Simulation summary

scalar-relativistic r2SCAN run on homonuclear pair of neutral indium atoms in isolation, interaction energy as a fraction of the bare internuclear repulsion, lowest state identified (remark: not checked against measurements) finished: screening function at an interatomic distance of 1.4 Å = 0.00197, screening function at an interatomic distance of 1.5 Å = 0.00137, screening function at an interatomic distance of 1.6 Å = 0.000943, screening function at an interatomic distance of 1.8 Å = 0.000428, screening function at an interatomic distance of 2 Å = 0.000160, screening function at an interatomic distance of 2.2 Å = 1.76e-05